DFT results

* MoNi<sub>2</sub> in Cmcm, orthorhombic: PBEsol volume 11.9 Å³/atom
* Fe<sub>3</sub>Ir in Pm-3n, cubic: r2SCAN volume 12.9 Å³/atom
* HgZn3S4 in Cm: r2SCAN+D3(BJ)-ATM volume 20.8 Å³/atom
* C<sub>2</sub>La<sub>3</sub> in P-3m1, trigonal: r2SCAN+SOC volume 25.9 Å³/atom
* Ba<sub>2</sub>Lu<sub>2</sub>O<sub>5</sub> in P4/mmm, tetragonal, under an applied pressure of 12 GPa: r2SCAN-L volume 15.6 Å³/atom
* BaBiLuO<sub>6</sub>Sr in F-43m, cubic: r2SCAN volume 15.2 Å³/atom
* Ba<sub>2</sub>O<sub>6</sub>PbPt<sub>2</sub>Sr in Cm, monoclinic: PBEsol volume 16.2 Å³/atom
* Co<sub>2</sub>MoTaTi<sub>2</sub> in Fmm2, orthorhombic: GAM volume 14.6 Å³/atom